Al in place of one Si atom 4.6 Å below the Si/Ti-terminated C54-TiSi2(131) surface, axes a < b < c by RPBE on rescaled rev-vdW-DF2 geometries (remark: the same calculation in rev-vdW-DF2 missed its lab check on pure metals) -> Al-for-Si substitution energy vs. solid aluminum and silicon 0.39 eV
bare (0001) face of cobalt, reaction [C6H5N]H* + CoCp2 → [C6H5N]Co(C5H5)* + CpH (CoCp2 = bis(cyclopentadienyl)cobalt) at a full inhibitor layer of aniline (bound by aniline → C6H6N* + ½ H2; 2.0 per nm²), 1.47 nm² cell by optB88-vdW//r2SCAN+rVV10 (remark: not checked against measurements; a spectator ligand has slipped on or left its metal) -> E_TS − E(separated reactants) 0.58 eV, reaction energy with the products still adsorbed, referenced to the separated reactants 0.39 eV
4H-carborundum, silver at the silicon position (AgSi), on the hexagonal site of Si, net spin 1 μB at charge -2 and 0 μB at charge -3, in a metastable form at charge -3 by HSE06 (remark: such energies were too low in their lab check) -> photon energy of vertical emission on electron capture at charge -2, if radiative 0.35 eV, vertical photoionisation energy for electron release from charge state -3 0.88 eV, vertical emission energy for radiative hole capture at charge state -3 2.26 eV, E_abs for hole photoemission to the valence band from q = -2 (vertical) 2.79 eV
the reaction CH3C(CH2)CH3* → CH3C(CH2)CH2* + H* on Mo/N-terminated β-Mo2N(001) by r2SCAN+rVV10//rev-vdW-DF2 (remark: the same calculation in rev-vdW-DF2 missed its lab check) -> E_TS − E_IS, with the adsorbed reactant as initial state 0.46 eV, apparent activation energy relative to the gas-phase reactant -1.23 eV
reaction Al(CH3CH(CH2)CH3)(Cp)* → Al(CH3CH(CH2)CH3)* + (Cp)* on Al-terminated Al3Ti(110) by harmonic transition-state theory on r2SCAN+rVV10//rev-vdW-DF2 (remark: the same calculation in rev-vdW-DF2 missed its lab check on barriers; the saddle has no imaginary mode on a rigid slab) -> log10 k_fwd (s⁻¹) at 200 °C 9.8, log10 k_fwd (s⁻¹) at 300 °C 10.3, log10 k_fwd (s⁻¹) at 400 °C 10.6, log10 of the site-normalized backward rate constant in s⁻¹ at unit coverages, 300 °C 9.0
β-gallium sesquioxide, carbon–hydrogen complex (C_O–H_i), charge 0, spin 1/2, on the O site with 3 Ga at a mean 1.91 Å, about Cs symmetry, nucleus: Ga with 4 O at 1.83 to 1.87 Å, 3.51 Å from the atom with the most spin, mean of 2 alike by r2SCAN on HSE06 geometries (remark: this charge is never the stable one; the isotropic part lacks core polarization; in a test radical the isotropic part was over 25% off the all-electron value) -> ⁶⁹Ga isotropic hyperfine coupling -8.42 MHz, axial hyperfine coupling constant b of ⁶⁹Ga (with A∥ = a + 2b) 0.32 MHz
interstitial H in amorphous In-Ga-Zn oxide (In:Ga:Zn = 3:1:1), mean over sites by HSE06 (relaxed in HSE06) (remark: a learned potential made the glass; not checked against measurements) -> lowest single-hop oxygen-to-oxygen proton migration barrier, charge +1 0.62 eV
CH3 on CH3-precovered Ru(0001) (precoverage 6.9 nm⁻²), 1.02 nm² cell by optB88-vdW//rev-vdW-DF2 (remark: the same calculation in rev-vdW-DF2 missed its lab check on clean surfaces) -> adsorption energy E_ads (negative = bound) -2.04 eV, adsorption energy relative to that on the clean surface (positive = destabilized) 0.29 eV